Computed values

Crystal & System & Method & Remark & Result \\
\hline
a-HfO2 with an OH site density of 6.7 sites/nm² & reaction MoOCl4 → MoOCl3* + Cl*, 1.19 nm² cell & HSE06-D3(BJ)//r2SCAN+rVV10 & r2SCAN+rVV10 missed its lab check on barriers; a lower path may exist; a proton moves first, over the path's highest saddle; one patch of a glass that a learned potential made & transition-state energy of a proton's move on adsorption (relative to the separated reactants) -0.50 eV \\
bare Ru(10-10) & bis(ethylcyclopentadienyl)ruthenium adsorbed on a full inhibitor layer of (dimethylamino)trimethylsilane (bound by SiMe3(NMe2) → SiC5H14N* + ½ H2; 2.2 per nm²), 0.92 nm² cell & transition-state theory on r2SCAN+rVV10 & not checked against measurements; its electronic state is in doubt; r2SCAN+rVV10's magnetism here may be an artefact; with estimated vibrations & molecular desorption activation energy from the local Arrhenius slope at 250 °C 0.98 eV; log10 of the attempt frequency for molecular desorption in s⁻¹ at 250 °C 18.2; log10[k_des,mol (s⁻¹)] at 150 °C 6.5; log10[k_des,mol (s⁻¹)] at 250 °C 8.8; log10[k_des,mol (s⁻¹)] at 350 °C 10.3 \\
a-WO3 surface (4.1 OH nm⁻²) representing the native oxide of tungsten & reaction C5H13O2Si* + H* → C3H8 + C2H6O2Si* at a full inhibitor layer of trimethoxy(propyl)silane (bound by Si(nPr)(OMe)3 + H* → SiC5H13O2* + CH4O; 2.0 per nm²), 1.46 nm² cell & transition-state theory on optB88-vdW//r2SCAN+rVV10 & r2SCAN+rVV10 missed its lab check on layers' densities and losses; a higher saddle may lie on the way; a lower path may exist; a structure isn't fully relaxed; one patch of a glass that a learned potential made; with estimated vibrations & log10 of the site-normalized net reaction rate in s⁻¹ at 150 °C, with competing channels neglected -11.2; log10 of the site-normalized net reaction rate in s⁻¹ at 250 °C, with competing channels neglected -6.7; log10 of the site-normalized net reaction rate in s⁻¹ at 350 °C, with competing channels neglected -3.7; log10 of the site-normalized net reaction rate in s⁻¹ at 450 °C, with competing channels neglected -1.5 \\
θ-TaN(0001), with a full layer of NH in the places of the next N & reaction N-H* + Ru(EtCp)2 → N-Ru(EtCp)* + EtCpH (Ru(EtCp)2 = bis(ethylcyclopentadienyl)ruthenium), 0.89 nm² cell, gas at 10 Pa & transition-state theory on r2SCAN+rVV10 & this method missed its lab check on sticking probabilities; a structure isn't fully relaxed; crowded by its periodic images; its electronic state is in doubt & log10 of the site-normalized net reaction rate in s⁻¹ at 150 °C, with competing channels neglected -28.2; log10 of the site-normalized net reaction rate in s⁻¹ at 250 °C, with competing channels neglected -22.8; log10 of the site-normalized net reaction rate in s⁻¹ at 350 °C, with competing channels neglected -19.1; log10 of the site-normalized net reaction rate in s⁻¹ at 450 °C, with competing channels neglected -16.4 \\
pristine Mo(110) & reaction C8H17S* + H2 → OctSH + H* at a full inhibitor layer of 1-octanethiol (bound by OctSH → C8H17S* + ½ H2; 5.9 per nm²), 1.54 nm² cell, gas at 10 Pa & transition-state theory on optB88-vdW//r2SCAN+rVV10 & r2SCAN+rVV10 missed its lab check on layers' densities and losses; a higher saddle may lie on the way & log10 of the backward rate constant (s⁻¹) at 250 °C 8.2; log10 of the reaction probability per surface collision at 250 °C -24.8 \\
bare W(110) & reaction [C4H9S]* + Mo(MeCp)(CO)2(NO) → MeCp* + [C4H9S]Mo(CO)2(NO) (Mo(MeCp)(CO)2(NO) = dicarbonyl(methylcyclopentadienyl)(nitrosyl)molybdenum) at a full inhibitor layer of butanethiol (bound by BuSH → C4H9S* + ½ H2; 6.1 per nm²), 1.48 nm² cell & optB88-vdW//r2SCAN+rVV10 & not checked against measurements; a structure isn't fully relaxed; an inhibitor lifts off the surface, over an unknown barrier; includes a rearrangement of the surface; other bonds change too; the top may be a constrained point on the way into the layer & ETS relative to the separated reactants 4.78 eV \\
w-CoO(0001) with a bridging OH density of 5.7 × 10¹⁴ cm⁻² (Co native oxide model) & reaction Mo(C6H6)2 → Mo(C6H6)* + C6H6, 1.40 nm² cell & optB88-vdW//r2SCAN+rVV10 & r2SCAN+rVV10 missed its lab check on barriers; a lower path may exist; a structure isn't fully relaxed; this method nearly closes the oxide's gap & ETS relative to the separated reactants -0.08 eV \\
amorphous MoO3, OH coverage 4.1 nm⁻² (native MoOx model) & reaction [C4H12NSi]* + Ru(tmm)(CO)3 → [C4H12NSi]Ru(tmm)(CO)2* + CO (Ru(tmm)(CO)3 = tricarbonyl(trimethylenemethane)ruthenium) at a full inhibitor layer of bis(dimethylamino)dimethylsilane (bound by SiMe2(NMe2)2 + H* → SiC4H12N* + C2H7N; 2.0 per nm²), 1.46 nm² cell, gas at 10 Pa & transition-state theory on rev-vdW-DF2//r2SCAN+rVV10 & not checked against measurements; an unconfirmed saddle; one patch of a glass that a learned potential made; with estimated vibrations & log10 of the site-normalized net reaction rate in s⁻¹ at 150 °C, with competing channels neglected -16.1; log10 of the site-normalized net reaction rate in s⁻¹ at 250 °C, with competing channels neglected -13.1; log10 of the site-normalized net reaction rate in s⁻¹ at 350 °C, with competing channels neglected -11.1 \\